Calculated properties

- Mn2Ir3Ge (P6_3/mmc): PBEsol (remark: not the ground state) bulk modulus B 208 GPa
- CaAgSn2 (P4/nmm), constrained to the CaAgBi2 lattice: PBEsol bulk modulus B 31 GPa